formula, symmetry, case, method, remark, result
Au3Pd4Ti4, #139, "(001) slab, 15.7 Å thick", r2SCAN, -, DOS near EF (about ±0.2 eV) 0.909 states/eV per atom
ScZr8, P6/mmm, "(10-10) surface, 7.4 Å film", LDA, -, DOS near EF (about ±0.2 eV) 1.775 states/eV per atom
CHf2Mg, #160, -, BEEF-vdW, -, DOS near EF (about ±0.2 eV) 0.639 states/eV per atom; Fermi-surface average of vF 3.376 10⁵ m/s
B3V, #166, "(11-20) slab, 7.3 Å thick", PBEsol, -, DOS near EF (about ±0.2 eV) 0.323 states/eV per atom
Pt4V, #87, "(101) slab, 9.8 Å thick", BEEF-vdW, -, DOS near EF (about ±0.2 eV) 1.132 states/eV per atom
Ag6Al, #148, "(0001) slab, 4.7 Å thick", r²SCAN+SOC, doubtful, DOS near EF (about ±0.2 eV) 0.307 states/eV per atom
Al5Ir4Ti, #123, "(110) slab, 6.2 Å thick", PBEsol, -, DOS near EF (about ±0.2 eV) 0.670 states/eV per atom
MgV2Ir3, P4/mmm, "(110) surface, 9.9 Å film", HSE06, -, DOS near EF (about ±0.2 eV) 0.596 states/eV per atom